Calculated properties

| compound | system | theory | remark | result |
|---|---|---|---|---|
| Al(N(CH3)2)2Cp adsorbed on Al-terminated RuAl(100) | - | rev-vdW-DF2 | - | shortest Al(adsorbate)–Al(surface) bond length 2.42 angstrom; shortest Al–Ru bond length between adsorbate and surface 2.60 angstrom; shortest N–Al bond length between adsorbate and surface 2.11 angstrom; shortest C–Al bond length between adsorbate and surface 2.11 angstrom; intra-adsorbate Al–N bond length 1.95 angstrom; intra-adsorbate C–N bond length 1.48 angstrom |
| gaseous BF2Br | name: bromodifluoroborane | binary-encounter-Bethe (BEB) theory on Hartree-Fock orbitals with an ωB97M-V threshold | not checked against measurements | total electron-impact ionization cross section Q_ion(100 eV) 6.62 Å²; total electron-impact ionization cross section Q_ion(200 eV) 5.57 Å²; total electron-impact ionization cross section Q_ion(500 eV) 3.46 Å²; total electron-impact ionization cross section Q_ion(1000 eV) 2.15 Å² |
| Mn at the Σ5 [001] symmetric tilt grain boundary with (210) boundary plane in fcc Ir | occupying Ir lattice sites, 3.03 solutes per nm² | PBEsol + Landauer transport | the same calculation in r2SCAN missed its lab check on pure metals' clean boundaries; what a magnetic solute adds depends strongly on the functional; may not be converged | RA of the spin-up channel alone 1.06 fΩ m²; specific resistance of the spin-down channel 1.15 fΩ m² |
| clean Ru(0001) | reaction Ru(EtCp)(NC4H4) → Ru(EtCp)* + NC4H4* (Ru(EtCp)(NC4H4) = (ethylcyclopentadienyl)(pyrrolyl)ruthenium) at a full inhibitor layer of butanethiol (bound by BuSH → C4H9S* + ½ H2; 5.7 per nm²), less one molecule per cell,, cell footprint 1.57 nm², gas pressure set to 10 Pa | transition-state theory on rev-vdW-DF2//r2SCAN+rVV10 | not checked against measurements; an unconfirmed saddle; the inhibitors move aside, over an unknown barrier; the top may be a constrained point on the way into the layer; with estimated vibrations | log10 of the forward rate constant from the adsorbed state (s⁻¹) at 250 °C -13.6 |